Sb2TaVO8 (Cm, No. 8) | HSE06 (remark: doubtful: it includes the strain energy of another functional's geometry) | mixing energy relative to SbVO4 and SbTaO4 in the Cmc21 structure 19.74 meV atom⁻¹